Calculated properties

With LDA, we obtain for a (110) slab of MgTiZn2 (thickness ~9 Å, Cd replacing the outermost Mg atoms) a work function of 4.9 eV.

With PBEsol, we obtain for a (001) slab of IrRh2 (thickness ~11 Å, Ni replacing the outermost Ir atoms) a work function of 5.1 eV.

With N12, we obtain for a (101) slab of Ta3WRu2 (parent-cubic {310} orientation, thickness of about 9 Å, with replacement of the outermost ruthenium by copper) a work function of 4.2 eV.

Calculations on a (001) slab of Ti5WRu6 (parent-cubic {110} orientation, thickness of about 13 Å, with replacement of the outermost ruthenium by iridium) with SG4 yield a work function of 4.3 eV.

With PBEsol, we obtain for a (11-20)-oriented Y2SnN surface in P63/mmc (8.7 Å thin film) a work function of 2.9 eV.

With r2SCAN+SOC, we obtain for a (001)-oriented Ag3Sn4 surface in C2/m (5.5 Å thin film) a work function of 4.4 eV.

With HSE06, we obtain for the (010) surface of IrNi5 in Amm2 (3.8 Å film) (remark: doubtful: the k-mesh, or the interpolation on it, may be too coarse) a work function of 4.3 eV.

Calculations on the (110) surface of Nb8Ir in I4/mmm (13.7 Å film) with r2SCAN yield a work function of 4.6 eV.